{"compound": "orthorhombic Co5Fe", "space_group": "Cmmm", "method": "DFT (r2SCAN)", "shear modulus [GPa]": 78.3, "Young's modulus [GPa]": 208, "Poisson ratio": 0.33, "density [g/cm³]": 8.83, "hydrostatic bulk modulus [GPa]": 204, "universal anisotropy index": 3.2}
{"compound": "monoclinic AgMg11Y", "space_group": "C2/m", "method": "DFT (r2SCAN)", "states at the Fermi level [per eV per atom]": 0.36}
{"compound": "monoclinic C4H10Cl2NOP", "space_group": "P2_1/c", "method": "r2SCAN+rVV10", "nearest neighbours (H–N) [Å]": 1.03, "nearest neighbours (C–H) [Å]": 1.09, "nearest neighbours (P–O) [Å]": 1.47, "nearest neighbours (C–N) [Å]": 1.50, "nearest neighbours (P–Cl) [Å]": 2.03}
{"compound": "Zr3Co2Ru", "space_group": "Cmmm", "method": "DFT (r2SCAN)", "volume [Å³/atom]": 17}
{"compound": "tetragonal ZnCdMg2Se4", "space_group": "I-42m", "method": "r2SCAN+rVV10 shifted to the HSE06 gap", "computed onset above band gap [eV]": 0.03, "onset of direct absorption at 10 per μm [eV]": 3.88, "direct absorption at 589 nm [per μm]": 0.00, "efficiency of an ideal solar cell 0.5 μm thick by direct absorption [%]": 7.9}
{"compound": "rhombohedral Hf2MgSc2", "space_group": "R-3m", "method": "DFT (r2SCAN)", "nearest neighbours (Hf–Hf) [Å]": 3.12, "nearest neighbours (Sc–Hf) [Å]": 3.19, "nearest neighbours (Mg–Mg) [Å]": 3.21}
{"compound": "monoclinic CrBi2Tl3S6", "space_group": "C2/m", "method": "r2SCAN+rVV10", "distance to the next valence band of its spin [eV]": 0.09}
{"compound": "tetragonal Ga3Pt4MgCa2", "space_group": "P-4m2", "method": "DFT (r2SCAN)", "electrons per atom (filled shells, Pt 5d)": 9.1, "band centre from the Fermi level (filled shells, Pt 5d) [eV]": -3.59, "electrons per atom (filled shells, Ga 4s)": 1.4, "band centre from the Fermi level (filled shells, Ga 4s) [eV]": -6.85, "electrons per atom (filled shells, Ga 4p)": 2.5, "band centre from the Fermi level (filled shells, Ga 4p) [eV]": -3.45}
{"compound": "tetragonal Pt2MoTa", "space_group": "I4/mmm", "method": "DFT (r2SCAN)", "states at Fermi level with spin-orbit coupling [per eV per atom]": 0.67}
{"compound": "tetragonal HfBa2S4", "space_group": "I4/mmm", "method": "r2SCAN+rVV10", "electron density of states mass [m_e]": 0.91, "effective density of conduction states at 300 K [per cm³]": 2.2e+19, "distance to the next conduction band [eV]": 0.93, "hole mass [m_e]": 1.0, "hole density of states mass [m_e]": 2.2, "effective density of valence states at 300 K [per cm³]": 8.3e+19}
{"compound": "Hf5TiRu4", "space_group": "P4/mmm", "method": "DFT (r2SCAN)", "plasma frequency [eV]": 3.10, "rms Fermi velocity [×10⁵ m/s]": 3.59, "resistivity times mean free path [×10⁻¹⁶ Ω m²]": 21.8, "lowest plasma frequency [eV]": 2.54, "highest plasma frequency [eV]": 3.35, "resistivity times mean free path along best axis [×10⁻¹⁶ Ω m²]": 18.5}
{"compound": "tetragonal ZnPt5Mg2B2", "space_group": "P4/mbm", "method": "DFT (r2SCAN)", "interband ε2 (3 eV)": 12, "interband ε2 (5 eV)": 6.5}